First-principles data

When gaseous GaCl(NMe2) (name: chloro(dimethylamido)gallium) is calculated with ωB97M-V without VV10//ωB97X-D3(BJ) (remark: not checked against measurements), the isotropic static electronic polarizability is 12.3 Å^3.

We ran r2SCAN+rVV10//rev-vdW-DF2 on CCC adsorbed on the Ir(211) surface (remark: the same calculation in rev-vdW-DF2 missed its lab check) and found that its formation energy (reference species: CH4(g), H2(g)) is 4.79 eV.

When the aqueous cleavage of the Si-H bond of SiH(SiH3)2-H (a cluster model of silicon) by water (helped by NH3) (3 further explicit waters, etchant at 1 mol/L, associative path) is calculated with ωB97M-V/C-PCM//B3LYP-D4 (remark: this method missed its lab check), the Gibbs energy change ΔG for forming the prereaction complex from the separated reactants at 25 °C is 34.9 kJ/mol, the free energy of TS1 (Si–O formation with H transfer) relative to the isolated reactants at 25 °C is 79.7 kJ/mol, the relative Gibbs energy of the intermediate adduct (25 °C, separated reactants taken as zero) is 74.7 kJ/mol, the G_rel of the second TS (Si–H bond rupture with H transfer, 25 °C, zero at the isolated reactants) is 100.0 kJ/mol and the relative Gibbs energy of the post-reaction complex (25 °C, separated reactants as zero) is -21.7 kJ/mol.

We ran transition-state theory on r2SCAN+rVV10 on the reaction [C4H7O]* + Ru(EtCp)(dmpd) → dmpd* + [C4H7O]Ru(EtCp)* (Ru(EtCp)(dmpd) = (2,4-dimethylpentadienyl)(ethylcyclopentadienyl)ruthenium) at a full inhibitor layer of butanal (bound by butanal → C4H7O* + ½ H2; 3.8 per nm²) on clean Ru(0001) (supercell area 1.57 nm², p_gas = 10 Pa) (remark: not checked against measurements; from a constrained structure, not a true saddle; the final products' energy is unknown; with estimated vibrations) and found that its base-10 logarithm of the per-site net rate in s⁻¹ at 150 °C, assuming no competing reactions is -55.3, its base-10 logarithm of the per-site net rate in s⁻¹ at 250 °C, assuming no competing reactions is -44.9 and its base-10 logarithm of the per-site net rate in s⁻¹ at 350 °C, assuming no competing reactions is -37.8.

We ran ωB97M-V//ωB97X-D3(BJ) on the dissociative attachment of a free electron to MgCl(NCO) (gas phase, products Mg(NCO)⁻ and Cl) (remark: not checked against measurements) and found that its thermochemical reaction threshold ΔE(0 K) is 3.15 eV.

When a free-standing (110) slab, 0.99 nm thick, of tetragonal Al2Cu (No. 140) ([001] transport at 300 K, 9-atomic-layer slab with two Al-terminated surfaces, each cleaved 1.35 Å above the underlying Al layer, top side carrying an ordered F adlayer of 4.9 × 10¹⁴ atoms/cm²) is calculated with RPBE on rescaled r2SCAN geometries (remark: not checked against measurements), the width-normalized ballistic conductance at ΔEF = -0.2 eV is 6.71 G₀/nm, the width-normalized ballistic conductance at ΔEF = -0.1 eV is 7.37 G₀/nm, the width-normalized ballistic conductance at ΔEF = +0.1 eV is 6.49 G₀/nm and the width-normalized ballistic conductance at ΔEF = +0.2 eV is 6.28 G₀/nm.

We ran r2SCAN+rVV10 on an inhibitor layer of acetic acid (bound by AcOH → C2H3O2* + ½ H2) on clean Pt(111) (inhibitor coverage 0.6 nm⁻² (molecules), 1.67 nm² cell) and found that its A_vdW/A_surface, with A_vdW the area covered by the molecules' van der Waals spheres is 0.10, its diameter of the widest gap between adsorbed molecules is 11.5 angstrom and its average layer height above the surface, taken at the molecules' uppermost atoms is 4.6 angstrom.

We ran r2SCAN+rVV10 on a surface Ti atom (bonded to H and 3 O, and to 2 Cl and Mo of the adsorbate; 0.8 Å above the adsorbate-free surface's top heavy atom) beside intact adsorbed MoCl5 on TiN(111), with a full layer of O in the places of the next N, and H on one O in three (coverage 1.08 per nm²) (remark: an idealized termination; may be in another magnetic state; a bond of the surface opens) and found that its r(Ti-H) is 1.86 angstrom, its shortest Ti–O bond length is 1.88 angstrom, its maximum Ti–O bond length is 1.91 angstrom, its minimum Ti–Cl bond distance to the adsorbed species is 2.39 angstrom, its max. Ti-Cl bond length (substrate-adsorbate) is 2.47 angstrom and its r(Ti_surf–Mo_ads) is 3.08 angstrom.